Computed values

[rev-vdW-DF2] Br2PtTe [#11]: hole eff. mass (directional harmonic avg.) = 0.800 mₑ